First-principles data

## rutile titania in #136, point defect Ag(Ti), charge -2, spin 1/2, about C2h symmetry, nucleus: Ti with 6 O at 1.81 to 2.03 Å, 2.95 Å from the atom with the most spin, mean of 2 alike
DD-PBE0 on HSE06 geometries results
remark: hardly checked against measurements for such a metal
isotropic ⁴⁷Ti hyperfine coupling a: 0.68 MHz
axial ⁴⁷Ti hyperfine coupling b (A∥ = a + 2b): 0.07 MHz